We ran N12 on Cs3KAc4Cl16 (R-3m) (remark: doubtful: it includes the strain energy of another functional's geometry) and found that its energy relative to the composition-weighted average of KAcCl4 and CsAcCl4 in their Fd-3m forms is -1.452 meV per atom.

When CsKAc2Cl8 (Imma) is calculated with PBEsol, the energy relative to the composition-weighted average of KAcCl4 and CsAcCl4 in their Fd-3m forms is -1.009 meV per atom.